First-principles data

optB88-vdW//rev-vdW-DF2 gives the reaction Pt(CH3)2(CO)2* → Pt(CH2)(CH3)(CO)2* + H* on Si-terminated PtSi(011) (axes b < a < c) precovered with 17.7 Pt per nm² (A = 1.58 nm²) (remark: the same calculation in rev-vdW-DF2 missed its lab check on clean surfaces' barriers; the surface itself rearranges; only an estimate, as no saddle converged; the clean surface's value is doubtful; it binds differently on the clean surface) a transition-state destabilization relative to the clean surface, both energies referenced to the gas (positive = less stable) of -1.12 eV.
optB88-vdW//rev-vdW-DF2 predicts that the reaction Rh(CH2CHCHCH2)(Cp)* + O* → Rh(CH2CHCCH2)(Cp)* + OH* on Rh(111) precovered with 10.2 O per nm² (A = 1.57 nm²) (remark: the same calculation in rev-vdW-DF2 missed its lab check on clean surfaces' barriers; the barrier may be too high, as the path starts above the reactants' lowest state; the clean surface was searched harder than the layer; the clean surface's cell may differ in width; it binds differently on the clean surface) has a transition-state destabilization relative to the clean surface, both energies referenced to the gas (positive = less stable) of 2.36 eV.
RPBE//rev-vdW-DF2 predicts that the splitting of surface-bound SiH4 into adsorbed SiH3 and one hydrogen adatom on the silicon-terminated (110) face of Mo3Si precovered with 7.4 bromine atoms per square nanometer (A = 1.35 nm²) (remark: it binds differently on the clean surface) has a transition-state destabilization relative to the clean surface, both energies referenced to the gas (positive = less stable) of 2.11 eV.
r2SCAN+rVV10//rev-vdW-DF2 predicts that the reaction RuF5* + Al* → RuF4* + AlF* on Al-terminated RuAl(100) precovered with 14.9 Al per nm² (A = 1.07 nm²) (remark: the same calculation in rev-vdW-DF2 missed its lab check on clean surfaces' barriers; the surface itself rearranges; the layer is metastable; the clean surface's value is doubtful; the barrier may be too low, as DFT didn't follow the whole path; further bonds break past the saddle) has a transition-state destabilization relative to the clean surface, both energies referenced to the gas (positive = less stable) of 0.29 eV.
optB88-vdW//rev-vdW-DF2 gives the reaction Si3H8* → SiH3SiH2* + SiH3* on Ru/Si-terminated CsCl-type RuSi(110) precovered with 14.4 Si per nm² (0.97 nm² cell) (remark: the same calculation in rev-vdW-DF2 missed its lab check on clean surfaces' barriers; the clean surface was searched harder than the layer; it binds differently on the clean surface) a transition-state destabilization relative to the clean surface, both energies referenced to the gas (positive = less stable) of 2.99 eV.
optB88-vdW//rev-vdW-DF2 predicts that the reaction Ru(CH2CHCHCH2)(PhEt)* → Ru(CH2CHCHCH2)* + PhEt* on Ru(10-15) precovered with 5.9 CO per nm² (1.69 nm² cell, PhEt: ethylbenzene) (remark: the same calculation in rev-vdW-DF2 missed its lab check on clean surfaces' barriers; the clean surface's value is doubtful; the saddle is mainly another motion than the bond's breaking; the top lies below the separated reactants or products) has a transition-state destabilization relative to the clean surface, both energies referenced to the gas (positive = less stable) of 0.25 eV.
r2SCAN+rVV10//rev-vdW-DF2 gives CH3OH* → CH3O* + H* on EtCp-precovered Mo(110) (2.3 EtCp/nm²) (A = 1.75 nm²) (remark: the same calculation in rev-vdW-DF2 missed its lab check on clean surfaces' barriers; it binds differently on the clean surface; the clean surface's cell may differ in width) a transition-state destabilization relative to the clean surface, both energies referenced to the gas (positive = less stable) of 0.51 eV.
r2SCAN+rVV10//rev-vdW-DF2 predicts that the reaction Ir(EtCp)(cod)* → Ir(cyclo[CCH2CH2CHCHCH2CH2CH])(EtCp)* + H* on Ir(111) precovered with 3.7 CO per nm² (1.61 nm² cell, cod: 1,5-cyclooctadiene) (remark: the same calculation in rev-vdW-DF2 missed its lab check on clean surfaces' barriers; it binds differently on the clean surface) has a transition-state destabilization relative to the clean surface, both energies referenced to the gas (positive = less stable) of -0.07 eV.
optB88-vdW//rev-vdW-DF2 gives the reaction Ni(iPr-amd)2* → Ni(CH3CH(CH3)NC(CH2)NCH(CH3)CH3)(iPr-amd)* + H* on Ni/Si-terminated NiSi(111) precovered with 3.9 Cl per nm² (1.54 nm² cell, iPr-amd: N,N'-diisopropylacetamidinate) (remark: the same calculation in rev-vdW-DF2 missed its lab check on clean surfaces' barriers; the saddle has no imaginary mode on a rigid slab; the surface itself rearranges; the layer rearranges into a higher form than its reference, and a lower one may exist; the search may have missed a lower arrangement of the layer; the clean surface was searched harder than the layer; it binds differently on the clean surface) a transition-state destabilization relative to the clean surface, both energies referenced to the gas (positive = less stable) of 1.46 eV.
RPBE//rev-vdW-DF2 gives the splitting of CH2CHCHN(CH2)CH2* into CH2NCH2* and CH2CHCH* on the silicon-terminated (111) face of NiSi2 already carrying 7.8 adsorbed oxygen atoms per square nanometer (A = 1.15 nm²) (remark: the layer has a lower arrangement that the search missed; the surface itself rearranges; counts from the reactant's rearranged layer; the search may have missed a lower arrangement of the layer; may include a further rebuilding of the surface) a transition-state destabilization relative to the clean surface, both energies referenced to the gas (positive = less stable) of 1.00 eV.
optB88-vdW//rev-vdW-DF2 gives Si3H8* + Cl* → SiH3SiH2SiH2* + HCl* on Co/Si-terminated CoSi(100) with 8.5 Cl·nm⁻² preadsorbed (A = 1.17 nm²) (remark: the same calculation in rev-vdW-DF2 missed its lab check on clean surfaces' barriers; the barrier may be too high, as the path starts above the reactants' lowest state; the surface itself rearranges; the layer rearranges into a higher form than its reference, and a lower one may exist; it binds differently on the clean surface) a transition-state destabilization relative to the clean surface, both energies referenced to the gas (positive = less stable) of 5.09 eV.
RPBE//rev-vdW-DF2 gives SiH3Cl* → SiH3* + Cl* on Si-terminated C54-TiSi2(111) with preadsorbed C6H6 at 1.7 nm⁻² (A = 1.82 nm²) (remark: only an estimate, as no saddle converged; the clean surface's value is doubtful; the clean surface's cell may differ in width) a transition-state destabilization relative to the clean surface, both energies referenced to the gas (positive = less stable) of -0.18 eV.